layer of N adatoms on Al-terminated Al3Ti(110), N areal density 5.7 atoms nm⁻² by r2SCAN+rVV10 on rescaled rev-vdW-DF2 geometries (remark: the same calculation in rev-vdW-DF2 missed its lab check on pure metals) -> E_ads per N atom vs. gas-phase NH3 − (3/2) H2, negative when exothermic -0.36 eV
reaction SiH2Cl2* → SiH2Cl* + Cl* on Si-terminated CoSi2(111) precovered with 3.4 (EtCp) per nm², slab area 1.49 × 10⁻¹⁴ cm² per cell by rev-vdW-DF2 (remark: not checked against measurements; the layer rearranges into a lower form than its reference; the layer has a lower arrangement that the search missed) -> ΔE of reaction with adsorbates at infinite separation 0.41 eV
amorphous Al2O3 with 7.2 OH per nm², surface O atom (bonded to 3 Al; accepting an H bond from O; 2.9 Å below the adsorbate-free surface's top heavy atom) beside the adsorbed product of the step O-H* + TiCl4 → O-TiCl3* + HCl, coverage 0.90 per nm² by r2SCAN+rVV10 (remark: one small patch, and a learned potential made the glass; the surface is metastable, as it has a lower form; the product may have lower forms) -> min. O-Al bond distance 1.79 angstrom, longest O-Al bond distance 1.94 angstrom, H···A distance as acceptor A in O–H···A 1.56 angstrom
reaction Mo(N(CH3)2)4* → Mo(N(CH3)2)3* + N(CH3)2* on Si-terminated tetragonal MoSi2(112) precovered with 1.2 N(CH3)2 per nm², slab area 1.65 × 10⁻¹⁴ cm² per cell by r2SCAN+rVV10//rev-vdW-DF2 (remark: the same calculation in rev-vdW-DF2 missed its lab check on clean surfaces' barriers; the saddle has no imaginary mode on a rigid slab; the barrier may be too low, as DFT didn't follow the whole path; the top lies below the separated reactants or products) -> forward activation barrier from the adsorbed reactant -0.04 eV, reverse activation energy relative to the separately adsorbed products 2.51 eV, apparent activation energy relative to the gas-phase reactant -3.49 eV
zinc-blende AlAs in F-43m, Te on As's site, charge +1, atom: Al with 3 As at 2.43 Å and 1 Te at 2.69 Å, 2.7 Å from the defect by r2SCAN -> ground-state partial charge on aluminum from Bader analysis 1.97 e, Bader charge difference Δq of Al (defective minus pristine crystal) -0.02 e
H at the Σ19 (331)[1-10] symmetric tilt grain boundary in fcc Cu, areal solute density 0.9 atoms/nm² by RPBE (remark: the same calculation in r2SCAN missed its lab check) -> min. E_seg, E(most stable segregation site) − E(most stable site in bulk Cu) -0.20 eV
an O vacancy near the interface of amorphous La2O3 on amorphous SiO2, 1.5 Å into the amorphous SiO2 from interface 2, at a site bonded to 1 La + 2 Si by HSE06 (remark: one site in one model; includes a wider rearrangement of the stack; not converged with the cell's size; this method missed its lab check) -> thermodynamic charge-state transition energy (+2/+1) measured from the valence band top of amorphous La2O3 2.42 eV, trap level (+2/+1) below E_C of a-La2O3 2.31 eV, thermodynamic charge-state transition energy (+2/+1) measured from the valence band top of amorphous SiO2 4.60 eV, trap level (+2/+1) below E_C of a-SiO2 2.87 eV, thermodynamic charge-state transition energy (+1/0) measured from the valence band top of amorphous La2O3 2.62 eV, trap level (+1/0) below E_C of a-La2O3 2.11 eV
GaP, substitutional Cd impurity at the Ga site complexed with a vacancy on the Ga sublattice, lowest-energy structure taken separately for each charge by r2SCAN (remark: the pair may not be bound; not checked against measurements) -> (2-/3-) CTL above the VBM 0.99 eV, pressure coefficient of the energy separation from the VBM up to the (-2/-3) level 43 meV/GPa, shift per unit pressure of the (-2/-3) trap depth measured from the conduction band edge, E_C − E_T -62 meV/GPa
Ga-site vacancy close to the Al2O3/In0.5Ga0.5As(001) interface (As-terminated substrate), 2.4 Å into the In0.5Ga0.5As from interface 2, the lower As-terminated (001) face of In0.5Ga0.5As against Al2O3, at a site bonded to 4 As, Fermi level at the VBM of In0.5Ga0.5As, against α-Ga by HISS (remark: one site in one model; the defect moves or rebonds away from this site; not converged with the cell's size; a hybrid's energy for a metal is a doubtful reference; not checked against measurements) -> E^f (q = +3) 1.09 eV, E^f (q = +2) 1.84 eV, E^f (q = -1) 3.47 eV
a-Si3N4 with 4.3 NH2/nm² and 4.3 NH/nm², etch step (*N)2SiF2 + HF(g) → (*N)SiF3 + *NH (HF breaking the Si-N back bond, with a neighbouring group of the surface as the proton's relay; once the site has reacted with 1 HF), cleavage of the 1.73 Å bond of the Si initially coordinated by F at 1.59 and 1.61 Å and N at 1.73 and 1.75 Å, cell area 1.16 nm² by rev-vdW-DF2//r2SCAN+rVV10 (remark: not checked against measurements; its edge-sharing tetrahedra may be unusually reactive; one patch of a glass that a learned potential made; one site of one small amorphous model; the surface is metastable, as it has a lower form) -> product energy minus the sum of the isolated reactant energies -0.05 eV
heavily doped InSb (F-43m) with 1.56% substitution of In by Si ([Si] = 2.3×10²⁰ cm⁻³), non-SOC calculation, ordered array of charge-neutral dopants, undoped r2SCAN+rVV10 cell parameters by TASK on r2SCAN geometries (remark: not checked against measurements; the sampled k-points may miss some valleys) -> Fermi level position above the CBM (pristine host, same electron density, compensating jellium) 0.898 eV
TiSi2 in Cmcm, no. 63, substitutional Ag impurity at the Si site, most stable of the symmetry-inequivalent sites, chemical-potential limits from the pure elements or the onset of spontaneous vacancies, other compounds neglected by RPBE on r2SCAN geometries (remark: not checked against measurements) -> solution energy of Ag under Ti-rich conditions, relative to bulk Ag 0.12 eV, solution energy of Ag under Si-rich conditions, relative to bulk Ag 0.81 eV
Y2O3(111) (bixbyite, Ia-3, fluorinated surface, 3.1 F/nm²), ligand transfer F* + SiHCl(CH3)2 → Cl* + SiHF(CH3)2, which hands Cl to a top Y atom (originally bonded to 3 O and 3 F), periodic surface cell, 1.94 nm² in area by rev-vdW-DF2//r2SCAN+rVV10 (remark: r2SCAN+rVV10 missed its lab check on barriers; the reagent may bind far more strongly at the surface's O) -> ΔE‡ relative to the adsorbed state 1.01 eV, overall barrier height with desorption, max(E_j − E_i) for state j after state i 1.01 eV
GaAs, substitutional vanadium impurity at the Ga site, q = -1, S = 3/2, approximately C_3v symmetry by PBEsol on HSE06 geometries -> total spin-up minus spin-down population of the As atoms 0.15 electrons, total spin-up minus spin-down population of the Ga atoms 0.34 electrons, total spin-up minus spin-down population of the V atoms 2.50 electrons
Ag solute atom at the [001] symmetric tilt Σ5 (310) grain boundary in face-centred cubic Ir, 0.94 nm² per solute atom by RPBE (remark: only its sign in r2SCAN was checked against measurements) -> Rice-Wang embrittlement energy per solute atom, signed negative for embrittlers and positive for cohesion enhancers, solute not redistributed after cleavage -0.59 eV
hydroxylated wurtzite ZnO(0001) (5.6 bridging OH/nm²), surface Zn atom (bonded to H and 3 O; 1.4 Å below the adsorbate-free surface's top heavy atom) beside reacted B2H6 (rearranged), adsorption density 0.92 nm⁻² by r2SCAN on r2SCAN+rVV10 geometries (remark: the slab has an unscreened polarization field; other products may be lower) -> Bader effective charge of zinc in the ground state 1.20 e, Zn Bader charge (core-hole state, incl. hole charge) 1.76 e